Computed values

one HCl molecule on free-standing graphene with a six-atom pore (one ring) / RPBE-D3(0) on r2SCAN+rVV10 geometries (remark: r2SCAN+rVV10 missed its lab check on the few such cases measured; one such state, which may not be the lowest) / energy relative to the free gas (dissociated and chemisorbed) -4.61 eV
one H2 molecule on free-standing monolayer 1H-MoS2 with two neighbouring S vacancies in the upper face / RPBE-D3(0) on r2SCAN+rVV10 geometries (remark: r2SCAN+rVV10 missed its lab check on the few such cases measured; one such state, which may not be the lowest) / energy relative to the free gas (dissociated and chemisorbed) -0.66 eV